Simulation summary

| compound | case | method | remark | adsorbate net charge from Bader charge analysis [e] | adsorption-induced work function shift Δφ [eV] | highest harmonic wavenumber of the adsorbate [cm^-1] |
|---|---|---|---|---|---|---|
| atomic hydrogen adsorbed on molybdenum (110) with fluorine preadsorbed at 10.7 atoms/nm² | 1.12 nm² surface supercell | rev-vdW-DF2 | the layer has a lower arrangement that the search missed | -0.39 | 0.17 | 1388 |